We ran r²SCAN+rVV10 on Ba<sub>6</sub>NSe<sub>2</sub>I<sub>3</sub> (C2/m) and found that its mean Bader atomic volume of barium is 29.7 Å^3, its mean Bader atomic volume of nitrogen is 23.6 Å^3, its mean Bader atomic volume of selenium is 41.2 Å^3 and its mean Bader atomic volume of iodine is 50.2 Å^3.
We ran DFT (r2SCAN) on CuAgAu (C2/m) and found that its mean Bader atomic volume of copper is 11.6 Å^3, its mean Bader atomic volume of silver is 15.9 Å^3 and its mean Bader atomic volume of gold is 18.8 Å^3.
We ran DFT (r2SCAN) on ordered Sr<sub>3</sub>Ga<sub>0.5</sub>Al<sub>0.5</sub> (I4/mmm) and found that its mean Bader atomic volume of strontium is 38.8 Å^3, its mean Bader atomic volume of gallium is 52.6 Å^3 and its mean Bader atomic volume of aluminum is 55.5 Å^3.
We ran DFT (r2SCAN) on La5PtCu2 (I4/mcm) and found that its mean Bader atomic volume of lanthanum is 27.2 Å^3, its mean Bader atomic volume of platinum is 35.6 Å^3 and its mean Bader atomic volume of copper is 24.4 Å^3.
When ordered Ta<sub>2.5</sub>Nb<sub>2.5</sub>Si<sub>3</sub> (Cm) is calculated with DFT (r2SCAN), the mean Bader atomic volume of tantalum is 15.3 Å^3, the mean Bader atomic volume of niobium is 14.8 Å^3 and the mean Bader atomic volume of silicon is 17.3 Å^3.
We ran DFT (r2SCAN) on ScTi2Cu6 (R-3m) and found that its mean Bader atomic volume of scandium is 10.4 Å^3, its mean Bader atomic volume of titanium is 11.0 Å^3 and its mean Bader atomic volume of copper is 15.1 Å^3.
When Hf<sub>3</sub>VZn<sub>8</sub> (R3m) is calculated with DFT (r2SCAN), the mean Bader atomic volume of hafnium is 16.3 Å^3, the mean Bader atomic volume of vanadium is 14.5 Å^3 and the mean Bader atomic volume of zinc is 15.5 Å^3.
We ran DFT (r2SCAN) on SrScSi (P4/nmm) and found that its mean Bader atomic volume of strontium is 22.6 Å^3, its mean Bader atomic volume of scandium is 14.2 Å^3 and its mean Bader atomic volume of silicon is 44.9 Å^3.
We ran DFT (r2SCAN) on Mg<sub>6</sub>Pd<sub>5</sub>Bi (Immm) and found that its mean Bader atomic volume of magnesium is 5.8 Å^3, its mean Bader atomic volume of palladium is 27.7 Å^3 and its mean Bader atomic volume of bismuth is 32.9 Å^3.
When Mn<sub>3</sub>TiO<sub>8</sub> (P6<sub>3</sub>mc) is calculated with r²SCAN+U, the mean Bader atomic volume of manganese is 6.7 Å^3, the mean Bader atomic volume of titanium is 7.0 Å^3 and the mean Bader atomic volume of oxygen is 12.3 Å^3.
We ran DFT (r2SCAN) on Sr<sub>3</sub>Ir<sub>4</sub>Si<sub>4</sub> (I-43m) and found that its mean Bader atomic volume of strontium is 17.8 Å^3, its mean Bader atomic volume of iridium is 25.6 Å^3 and its mean Bader atomic volume of silicon is 15.1 Å^3.
We ran DFT (r2SCAN) on Cu<sub>2</sub>InSn (Amm2) and found that its mean Bader atomic volume of copper is 14.8 Å^3, its mean Bader atomic volume of indium is 19.7 Å^3 and its mean Bader atomic volume of tin is 21.8 Å^3.
We ran r²SCAN+rVV10 on Tl3NdDy2Te6 (C2/m) and found that its mean Bader atomic volume of thallium is 31.9 Å^3, its mean Bader atomic volume of neodymium is 21.4 Å^3, its mean Bader atomic volume of dysprosium is 18.1 Å^3 and its mean Bader atomic volume of tellurium is 43.6 Å^3.
We ran r²SCAN+rVV10 on C<sub>11</sub>H<sub>10</sub>N<sub>4</sub>O<sub>3</sub>S<sub>2</sub> (P-1) and found that its mean Bader atomic volume of carbon is 8.8 Å^3, its mean Bader atomic volume of hydrogen is 6.5 Å^3, its mean Bader atomic volume of oxygen is 16.9 Å^3, its mean Bader atomic volume of nitrogen is 15.8 Å^3 and its mean Bader atomic volume of sulfur is 15.3 Å^3.
We ran r²SCAN+rVV10 on Y<sub>4</sub>AuTeSe<sub>2</sub> (P2/m) and found that its mean Bader atomic volume of yttrium is 16.2 Å^3, its mean Bader atomic volume of gold is 36.8 Å^3, its mean Bader atomic volume of tellurium is 38.3 Å^3 and its mean Bader atomic volume of selenium is 32.5 Å^3.
When TlCr(SeO<sub>4</sub>)<sub>2</sub> (P-3) is calculated with DFT (r2SCAN), the mean Bader atomic volume of thallium is 30.9 Å^3, the mean Bader atomic volume of chromium is 7.6 Å^3, the mean Bader atomic volume of selenium is 8.3 Å^3 and the mean Bader atomic volume of oxygen is 15.3 Å^3.
When CsK3H4 (I4/mmm) is calculated with r²SCAN+rVV10, the mean Bader atomic volume of cesium is 40.4 Å^3, the mean Bader atomic volume of potassium is 24.7 Å^3 and the mean Bader atomic volume of hydrogen is 21.1 Å^3.
When Ba<sub>3</sub>Ag<sub>2</sub>Ga<sub>2</sub> (C2/m) is calculated with DFT (r2SCAN), the mean Bader atomic volume of barium is 32.2 Å^3, the mean Bader atomic volume of silver is 38.9 Å^3 and the mean Bader atomic volume of gallium is 29.5 Å^3.
We ran r²SCAN+rVV10 on K<sub>3</sub>SbBr<sub>6</sub> (P2<sub>1</sub>/c) and found that its mean Bader atomic volume of potassium is 22.0 Å^3, its mean Bader atomic volume of antimony is 20.2 Å^3 and its mean Bader atomic volume of bromine is 43.1 Å^3.
We ran DFT (r2SCAN) on Ca2CuSn6 (Amm2) and found that its mean Bader atomic volume of calcium is 15.2 Å^3, its mean Bader atomic volume of copper is 18.3 Å^3 and its mean Bader atomic volume of tin is 31.5 Å^3.
When C<sub>24</sub>H<sub>48</sub>N<sub>2</sub>O<sub>2</sub> (P-1) is calculated with r²SCAN+rVV10, the mean Bader atomic volume of carbon is 7.9 Å^3, the mean Bader atomic volume of hydrogen is 6.3 Å^3, the mean Bader atomic volume of oxygen is 15.1 Å^3 and the mean Bader atomic volume of nitrogen is 11.0 Å^3.
When Sb<sub>2</sub>Te (Cmcm) is calculated with r²SCAN+rVV10, the mean Bader atomic volume of antimony is 28.8 Å^3 and the mean Bader atomic volume of tellurium is 33.1 Å^3.
We ran DFT (r2SCAN) on Sc<sub>2</sub>CoSn<sub>2</sub> (Ibam) and found that its mean Bader atomic volume of scandium is 12.9 Å^3, its mean Bader atomic volume of cobalt is 16.9 Å^3 and its mean Bader atomic volume of tin is 31.6 Å^3.
We ran DFT (r2SCAN) on Mg<sub>2</sub>ZrRh (I4/mmm) and found that its mean Bader atomic volume of magnesium is 12.6 Å^3, its mean Bader atomic volume of zirconium is 23.9 Å^3 and its mean Bader atomic volume of rhodium is 28.9 Å^3.